Simulation summary

crystal  symmetry  case  method  result
Cr2FeGaN  P4/mmm, tetragonal  -  DFT (PBEsol)  density of electronic states g(E) within roughly 0.2 eV on either side of the Fermi level 0.824 states/eV per atom; spin polarisation in the vicinity of the Fermi level -3.12 %; modulus of rigidity (Hill average) 129.3 GPa; isotropic Young's modulus in the Voigt–Reuss–Hill (VRH) scheme 330.1 GPa; c11 504.7 GPa; c12 116.2 GPa
Ru2CoAl3  P4/mmm, tetragonal  -  DFT (PBEsol)  density of electronic states g(E) within roughly 0.2 eV on either side of the Fermi level 0.676 states/eV per atom
Pd2Pt2Ni3  Cmmm, orthorhombic  -  r2SCAN-L  density of electronic states g(E) within roughly 0.2 eV on either side of the Fermi level 1.221 states/eV per atom; spin polarisation in the vicinity of the Fermi level -43.31 %; largest atomic spin magnetic moment 0.830 μ_B
Ta2MoSi2  P4/mbm, tetragonal  -  r2SCAN meta-GGA  density of electronic states g(E) within roughly 0.2 eV on either side of the Fermi level 0.524 states/eV per atom; modulus of rigidity (Hill average) 133.3 GPa; isotropic Young's modulus in the Voigt–Reuss–Hill (VRH) scheme 335.6 GPa; c11 413.9 GPa; c12 147.3 GPa; c13 163.7 GPa
Sc2SnSe  Cmcm  -  SOGGA11  density of electronic states g(E) within roughly 0.2 eV on either side of the Fermi level 0.524 states/eV per atom
Co5Pt2PdNi2  P4/mmm, tetragonal  -  r2SCAN meta-GGA  density of electronic states g(E) within roughly 0.2 eV on either side of the Fermi level 1.001 states/eV per atom; spin polarisation in the vicinity of the Fermi level -71.76 %; largest atomic spin magnetic moment 2.082 μ_B
BaLaTi2O6  P4/mmm  -  DFT-LDA  density of electronic states g(E) within roughly 0.2 eV on either side of the Fermi level 0.265 states/eV per atom
FePdMg2N  P4/mmm  -  DFT (PBEsol)  density of electronic states g(E) within roughly 0.2 eV on either side of the Fermi level 0.480 states/eV per atom; spin polarisation in the vicinity of the Fermi level -7.09 %; largest atomic spin magnetic moment 0.165 μ_B
Ba2Ni2Pd2Sb3  I-4m2, tetragonal  using the Ba2Pt2Pd2Sb3 cell parameters  r2SCAN meta-GGA  density of electronic states g(E) within roughly 0.2 eV on either side of the Fermi level 0.598 states/eV per atom; modulus of rigidity (Hill average) 27.58 GPa; isotropic Young's modulus in the Voigt–Reuss–Hill (VRH) scheme 71.17 GPa; c11 92.06 GPa; c12 36.10 GPa; c13 40.15 GPa
Ba4Pt2AuZn  P-6m2  +0.8% biaxial strain in the (11-20) plane  WC  density of electronic states g(E) within roughly 0.2 eV on either side of the Fermi level 0.646 states/eV per atom; ΔE vs. the undeformed cell 0.593 meV atom⁻¹; mean in-plane normal stress in the tension-positive convention 0.325 GPa
Zr3AlC  Pm-3m, cubic  ε_biax = +1% in the (001) plane  r2SCAN meta-GGA  density of electronic states g(E) within roughly 0.2 eV on either side of the Fermi level 0.440 states/eV per atom; ΔE vs. the undeformed cell 3.644 meV atom⁻¹; mean in-plane normal stress in the tension-positive convention 3.090 GPa
CdY2Cu2  P4/mbm, tetragonal  -  vdW-DF2  density of electronic states g(E) within roughly 0.2 eV on either side of the Fermi level 0.918 states/eV per atom